{"formula": "lone Fe adatom at a square-microfaceted A step on Zn(0001)", "xc": "DFT (PBEsol)", "remark": "the same calculation in r2SCAN+rVV10 missed its lab check on barriers; the adatom is metastable, as it's lower once it enters or rearranges the surface; it may sink or react before it hops", "energy barrier for hops parallel to the step, at its lower edge [eV]": 0.035}